DFT results

We ran PBEsol on SrAgIn2Sn (I4mm) and found that its lattice constant a is 4.606 Å, its lattice constant c is 12.37 Å, its density is 6.883 g/cm³, its mean distance to the nearest neighbour is 2.891 Å and its shortest distance between two atoms is 2.680 Å.

We ran PBEsol on La6As3BiSb2 (C2/m) and found that its volume is 31 Å³ per atom.

We ran HSEsol on an Os-for-Fe substitution in filled skutterudite BaFe4Sb12 (1-in-8 replacement) and found that its density of states within about 0.4 eV of the Fermi level is 0.225 states/eV per atom, its spin polarisation near the Fermi level is -38.00 %, its net spin moment of the cell is 4.165 μB and its largest spin moment on one atom is 1.544 μB.

When ZnSnO3 (C2) is calculated with PBEsol (remark: doubtful), the hole mass (harmonic mean over directions) is 1.423 m_e.

When the (001) surface of VNi3 (Pmmn) (8.7 Å film) is calculated with HSE12, the calculated band gap is 0.0 eV.

When Y6Ni6AlGa2 (Immm) is calculated with PBEsol, the density of states within about 0.4 eV of the Fermi level is 0.776 states/eV per atom and the energy of mixing from Y2Ni2Ga and Y2Ni2Al in the Immm structure is -0.228 meV/atom.

In experiments on Al (Fm-3m), the mean surface energy is 0.98 J/m². When the hcp aluminum(10-11) surface (15.3 Å thin film) is calculated with EAM (force field), the surface energy is 0.9 J/m².

We ran r2SCAN on the BaNbRhO6(11-20) surface (P312) (10.5 Å thin film) and found that its largest spin moment on one atom is 0.569 μB.

When a Fe-for-Mo substitution (site 4 of 4) in Mo4S7Te (P3m1) (1-in-12 replacement) is calculated with MACE-MPA-0+D3(BJ) (machine-learned potential), the substitution energy is 1.6 eV.

When a neutral missing Sc atom in Sc2CoNiGa10 (P4/mmm) (28 atoms/cell) is calculated with HISS, the density of states within about 0.4 eV of the Fermi level is 0.252 states/eV per atom.

When an Ag-for-Mg substitution in MgLaSn (P6_3/mmc) (1-in-12 replacement) is calculated with HSE06, the density of states within about 0.4 eV of the Fermi level is 0.425 states/eV per atom.

We ran r2SCAN on neutral Mn on the Se site in MnNiSe2O8 (P-3m1) (36 atoms/cell) (remark: not the ground state) and found that its mean outward shift of the defect site's first shell of neighbours is 0.009 Å and its largest shift of a host atom is 0.069 Å.

When HfZr3O8 (I-42m) is calculated with LAK, the volume is 12 Å³ per atom.

When an As-for-Te substitution (site 1 of 2) in SnPtS3Te (Cm) (1-in-4 replacement) is calculated with LDA (remark: doubtful: it includes the strain energy of another functional's geometry), the substitution energy is 0.5 eV.

We ran HISS on a neutral missing Mg atom in MgAuF5 (P-1) (28 atoms/cell) and found that its calculated widest gap near the Fermi level is 3.226 eV, its calculated gap between filled and empty levels is 1.020 eV, its net spin moment of the cell is 2 μB and its largest spin moment on one atom is 0.867 μB.

We ran HSE06 on a neutral P vacancy (site 4 of 4) in HfZr3P4 (P3m1) (32-atom cell) and found that its density of states within about 0.4 eV of the Fermi level is 0.320 states/eV per atom.

When neutral Cu on the Al site (site 5 of 5) in Ag2Cu5Al5 (P3m1) (48 atoms/cell) is calculated with r2SCAN+rVV10+SOC, the density of states within about 0.4 eV of the Fermi level is 0.301 states/eV per atom.

We ran HSE06 on a neutral missing Mg atom (site 2 of 5) in Mg15Si (P-6m2) (48 atoms/cell) and found that its density of states within about 0.4 eV of the Fermi level is 0.346 states/eV per atom.

When Sr8Zn6SF27 (P-6) is calculated with r2SCAN, the largest spin moment on one atom is 0.591 μB.

When YMoN3 (P21/m) is calculated with PET-OMat-S (machine-learned potential), the volume is 16 Å³ per atom.

We ran PET-OMat-S (machine-learned potential) on neutral Se on the Te site in HfTiSe2Te2 (P-3m1) (54-atom supercell, referenced to the pure elements) (remark: doubtful: it includes the strain energy of another functional's geometry) and found that its formation energy is -0.9 eV.

When the Sr2Zn6Ga3(10-10) surface (P-62m) (20.0 Å thin film) is calculated with r2SCAN, the mean distance to the nearest neighbour is 2.665 Å, the distance between the film's outermost nuclei is 18.44 Å and the shortest distance between two atoms is 2.506 Å.

When neutral Ni on the Cu site (site 3 of 3) in CoNi3Cu4 (Cmm2) (32-atom supercell, referenced to the pure elements) is calculated with optPBE-vdW (remark: doubtful: it includes the strain energy of another functional's geometry), the formation energy is -0.1 eV.

We ran PBEsol on the (110) surface of SrCa2Al (P4/mmm) (8.0 Å film) and found that its surface energy is 0.5 J/m².

When Nb5GaSn2 (C2/c) is calculated with PBEsol, the density of states within about 0.4 eV of the Fermi level is 0.623 states/eV per atom.

When neutral Al on the Zr site (15-fold site) in Zr3AlS (Cmcm) (30-atom supercell, referenced to the pure elements) is calculated with TM (remark: doubtful: it includes the strain energy of another functional's geometry), the formation energy is 1.9 eV.

When the strontium orthogermanate(010) surface (Fddd) (7.8 Å thin film) is calculated with HSE06, the mean distance to the nearest neighbour is 1.942 Å, the distance between the film's outermost nuclei is 7.170 Å and the shortest distance between two atoms is 1.747 Å.

When Pd4Ag5Sn3 (P3m1) is calculated with BEEF-vdW, the density of states within about 0.4 eV of the Fermi level is 0.366 states/eV per atom.

We ran HSE06 on the Zr2TaRh(110) surface (P4/mmm) (9.3 Å thin film) and found that its density of states within about 0.2 eV of the Fermi level is 0.641 states/eV per atom.

When In3AlP2Sb2 (Cmm2) is calculated with r2SCAN, the hole mass (harmonic mean over directions) is 0.139 m_e and the highest zone-centre vibration of the computed cell is 362.7 cm⁻¹.

When CsTiTe2 (C2/c) is calculated with PBEsol (remark: doubtful: the gap is so narrow that the bands may be inverted), the mean electron effective mass is 1.61 electron masses.

Experiment gives undoped Zn4B6O13 (I-43m) a band gap of 5.8 eV. When a Se-for-O substitution (4-fold site) in Zn4B6O13 (I-43m) (Se doping level: 3.85%) is calculated with r2SCAN+D3(BJ), the calculated widest gap near the Fermi level is 3.922 eV and the calculated gap between filled and empty levels is 3.922 eV.